Calculated properties

- Ru<sub>7</sub>Rh<sub>2</sub> (P-31m, trigonal): r2SCAN meta-GGA cell volume per atom 13.6 Å^3/atom
- Al<sub>3</sub>NAs<sub>2</sub> (I-4m2, tetragonal), [110] axis strained uniaxially by +0.75%: PET-OMat-S (machine-learned potential) cell volume per atom 18.2 Å^3/atom
- Cs<sub>2</sub>K<sub>2</sub>OAt<sub>2</sub> (I4/mmm, tetragonal), in the unit cell of Cs<sub>2</sub>Rb<sub>2</sub>OAt<sub>2</sub>: r2SCAN meta-GGA lowest optical phonon frequency at Γ (imaginary shown as negative) 27.03 1/cm, orientationally averaged electronic relative permittivity ε<sub>r</sub>,∞ 2.971, directionally averaged long-wavelength refractive index 1.724
- rutile SnO<sub>2</sub> (P4<sub>2</sub>/mnm, tetragonal), (100) biaxial strain, ε<sub>∥</sub> = -3.6%, ε<sub>⊥</sub> = 0: r2SCAN meta-GGA energy relative to the unstrained structure 50.67 meV atom⁻¹, average in-plane stress (tensile positive) -19.11 GPa
- Sn2S3Te (P-3m1), -0.5% biaxial strain in the (0001) plane: SevenNet-0+D3(BJ) (machine-learned potential) cell volume per atom 23.8 Å^3/atom
- Li<sub>2</sub>AgAuS<sub>2</sub> (C2/m, monoclinic): DFT (PBEsol) orientationally averaged electronic relative permittivity ε<sub>r</sub>,∞ 6.416, directionally averaged long-wavelength refractive index 2.533
- HgAl<sub>2</sub>Te<sub>4</sub> (I-4, tetragonal): GLLB-SC effective mass of electrons 0.29 mₑ
- IrCoSi2 (Pmn21): DFT (PBEsol) E<sub>f</sub> -0.66 eV/atom
- BaSrZn<sub>2</sub>Sn<sub>2</sub> (P-3m1, trigonal): HSE06 hybrid DFT lowest optical phonon frequency at Γ (imaginary shown as negative) 59.75 1/cm
- La6MoO12 (R-3): MS-B86bl cell volume per atom 16.1 Å^3/atom
- MgSe (P4<sub>2</sub>/mnm, tetragonal), under +2.25% shear between [001] and [110]: HSE06 hybrid DFT calculated bandgap 3.63 eV; vs experiment: unstrained MgSe (zinc blende, F-43m): band gap = 4.05 eV (300 K)
- FrYTe<sub>2</sub> (P6<sub>3</sub>/mmc, hexagonal): r2SCAN meta-GGA E<sub>f</sub> -1.64 eV/atom
- Cu2SbPS8 (C2): r2SCAN+D3(BJ) hole effective mass (harmonic mean over directions) 1.662 mₑ, maximum phonon frequency at Γ (simulation cell) 607.9 1/cm, mixing enthalpy with respect to P-1 CuPS<sub>4</sub> and P-1 CuSbS<sub>4</sub> -1.975 meV atom⁻¹
- MgAgZn (I4mm, tetragonal): HSE06 hybrid DFT (remark: doubtful: the k-mesh, or the interpolation on it, may be too coarse) near-Fermi-level density of states (DOS, window half-width ≈ 0.2 eV) 0.232 states/eV per atom, mean magnitude of the group velocity on the Fermi surface 12.18 10⁵ m/s
- Mo<sub>3</sub>Ag (P2/m, monoclinic): AM05 E<sub>f</sub> 0.37 eV/atom
- Sr3SSe2 (Immm): r2SCAN meta-GGA lattice parameter a 4.378 angstrom, b lattice parameter 6.203 angstrom, lattice parameter c 13.15 angstrom, density 4.211 g/cm^3, ⟨d<sub>NN</sub>⟩ 3.074 angstrom, average nearest-neighbor distance around Sr (CN = 6) 3.099 angstrom